Simulation summary

| Compound | System | Theory | Remark | ΔHr at 298 K [eV] |
|---|---|---|---|---|
| net reaction W(CH3)6(g) + Si2H6(g) = WSi2(s) + 3H2(g) + 6CH3(g) | - | ωB97M-V with measured sublimation enthalpies and rev-vdW-DF2's formation energy of the solid | this method missed its lab check | 4.86 |
| reaction 2 Co(Me-amd)2(g) + 11 AlH3(N(CH3)3)(g) → Co2Al9(s) + 2 AlH2(Me-amd)(g) + 11 N(CH3)3(g) + 2 CH3CN(g) + 2 HCN(g) + 31/2 H2(g) + 2 CH4(g) | Me-amd: N,N'-dimethylacetamidinate | ωB97M(2) with measured sublimation enthalpies and rev-vdW-DF2's formation energy of the solid | the same calculation in ωB97M-V missed its lab check | -2.79 |
| the reaction Ru(cod)(CO)3(g) + 2 CH3OH(g) → Ru(s) + 4 C2H4(g) + 2 HCHO(g) + 3 CO(g) | cod: 1,5-cyclooctadiene | ωB97M-V with measured sublimation enthalpies | this method missed its lab check | 4.14 |
| the reaction TiI4(g) + 3/5 [AlI3]2(g) + 7/2 H2(g) → TiAl(s) + 1/5 AlI3(g) + 7 HI(g) | - | CCSD(T) with measured sublimation enthalpies and rev-vdW-DF2's formation energy of the solid | - | 6.67 |
| reaction Rh(C2H4)2Cp(g) + 23/2 H2(g) → Rh(s) + 9 CH4(g) | - | ωB97M(2) with measured sublimation enthalpies | the same calculation in ωB97M-V missed its lab check | -9.44 |
| reaction Pt(CH3)3Cp(g) + 1/2 Si2H6(g) → PtSi(s) + CpH(g) + 3/2 C2H4(g) + 5/2 H2(g) | - | ωB97M(2) with measured sublimation enthalpies and rev-vdW-DF2's formation energy of the solid | the same calculation in ωB97M-V missed its lab check | -1.52 |
| reaction 2 Ru(C6H6)(chd)(g) + 3 SiH3N(CH3)2(g) → Ru2Si3(s) + 2 C6H6(g) + 3 CH3NCH2(g) + 6 C2H2(g) + 8 H2(g) | chd: 1,3-cyclohexadiene | CCSD(T) with measured sublimation enthalpies and rev-vdW-DF2's formation energy of the solid | - | 11.09 |
| reaction Mo((CH3)3CN)2(N(CH3)2)2(g) + 6 O2(g) → Mo(s) + 12 CO(g) + 15 H2(g) + 2 N2(g) | - | ωB97M-V with measured sublimation enthalpies | this method missed its lab check | -12.20 |
| reaction Ta(CH3O)5(g) + 3 Al(CH3)3(g) → Al3Ta(s) + 5 CO(g) + 3 H2(g) + 9 CH4(g), per Ta(CH3O)5 consumed | - | ωB97M(2) with measured sublimation enthalpies and rev-vdW-DF2's formation energy of the solid | the same calculation in ωB97M-V missed its lab check | 2.53 |
| reaction NbI5(g) + 13/4 Si3H8(g) → NbSi2(s) + 5/2 SiH2I2(g) + 21/4 SiH4(g) | - | ωB97M-V with measured sublimation enthalpies and rev-vdW-DF2's formation energy of the solid | this method missed its lab check | -4.58 |
| reaction IrF6(g) + 3/2 Al(CH3)3(g) → IrAl(s) + 1/2 AlF3(g) + 9/2 CH3F(g) | - | CCSD(T) with measured sublimation enthalpies and rev-vdW-DF2's formation energy of the solid | - | -9.11 |
| net ALD reaction TiBr4(g) + 4 SiH2Cl2(g) → TiSi2(s) + 8 HCl(g) + 2 SiBr2(g) | - | CCSD(T) with measured sublimation enthalpies and rev-vdW-DF2's formation energy of the solid | - | 8.37 |
| reaction 2 NiCp2(g) + 1/2 Si2Cl6(g) + 7/2 H2(g) → Ni2Si(s) + 4 CpH(g) + 3 HCl(g) | - | ωB97M-V with measured sublimation enthalpies and rev-vdW-DF2's formation energy of the solid | this method missed its lab check | -1.00 |
| formation of solid Ir and gaseous 4 POF3 + 9/2 N2 + 1/2 H2O from gas-phase IrH(PF3)4 + 9/2 N2O | - | CCSD(T) with measured sublimation enthalpies | - | -15.17 |
| reaction Ti(C6H6)2(g) + 3/2 [Al(N(CH3)2)3]2(g) → Al3Ti(s) + 2 C6H6(g) + 9 CH3NCH2(g) + 9/2 H2(g) | - | ωB97M-V with measured sublimation enthalpies and rev-vdW-DF2's formation energy of the solid | this method missed its lab check | 13.55 |
| reaction Ir(acac)(CO)2(g) + 4 Al(CH3)3(g) → IrAl3(s) + AlH2(acac)(g) + 4 C2H2(g) + 2 CO(g) + 5 H2(g) + 4 CH4(g) | acac: acetylacetonate | CCSD(T) with measured sublimation enthalpies and rev-vdW-DF2's formation energy of the solid | - | 5.73 |
| reaction 3 Ir(Me-amd)(CO)2(g) + 5 SiH4(g) → Ir3Si5(s) + 3 CH3CHNCH3(g) + 3 HCN(g) + 6 CO(g) + 23/2 H2(g) | Me-amd: N,N'-dimethylacetamidinate | CCSD(T) with measured sublimation enthalpies and rev-vdW-DF2's formation energy of the solid | - | 0.27 |
| reaction RhH(PF3)4(g) + SiH3CH3(g) → RhSi(s) + 4 PF3(g) + 3/2 H2(g) + CH4(g) | - | CCSD(T) with measured sublimation enthalpies and rev-vdW-DF2's formation energy of the solid | - | -0.18 |
| reaction Ni(dmap)2(g) + 4 SiH2I2(g) → NiSi2(s) + 2 CH3N(CH3)CH2C(CH3)O(g) + 2 SiI4(g) + 5 H2(g) | dmap: 1-dimethylamino-2-propoxide | CCSD(T) with measured sublimation enthalpies and rev-vdW-DF2's formation energy of the solid | - | -0.10 |
| reaction Ni(CH2CHCH2)Cp(g) + SiH4(g) → NiSi(s) + CpH(g) + CH3CHCH2(g) + H2(g) | - | ωB97M(2) with measured sublimation enthalpies and rev-vdW-DF2's formation energy of the solid | the same calculation in ωB97M-V missed its lab check | -0.77 |
| reaction 2/3 AlH3(N(CH3)3)(g) + 1/2 [NiCl2]2(g) → Ni(s) + 2/3 AlCl3(g) + 2/3 N(CH3)3(g) + H2(g) | - | ωB97M-V with measured sublimation enthalpies | this method missed its lab check | -2.57 |
| reaction 2 Ni(tmeda)Cl2(g) + 10 Al(CH3)2Cl(g) → Ni2Al3(s) + 7 Al(CH3)Cl2(g) + 2 tmeda(g) + 13 CH3(g) | tmeda: tetramethylethylenediamine | CCSD(T) with measured sublimation enthalpies and rev-vdW-DF2's formation energy of the solid | - | 18.13 |
| the reaction Ru(CO)4(g) + 3 [AlH(CH3)2]2(g) → RuAl6(s) + 4 CO(g) + 3 H2(g) + 12 CH3(g) | - | ωB97M-V with measured sublimation enthalpies and rev-vdW-DF2's formation energy of the solid | this method missed its lab check | 21.07 |
| the reaction Mo(PF3)6(g) + 2/3 Si3H8(g) → MoSi2(s) + 6 PF3(g) + 8/3 H2(g) | - | ωB97M(2) with measured sublimation enthalpies and rev-vdW-DF2's formation energy of the solid | the same calculation in ωB97M-V missed its lab check | 0.99 |